Formula, Case, Method, Remark, "O-Zr ICOHP (avg.), added O attached to 2 Zr [eV]", ICOBI-derived mean bond order of O–Zr bonds formed by added O having 2 Zr in the first coordination shell
originally bare ZrN(100) in which 7.2 N per nm² were replaced by 2 O apiece, surface unit cell of 0.84 nm², r²SCAN+rVV10, "a rebuilt layer, which a real surface needn't reach; from a provisional projection", -6.29, 0.91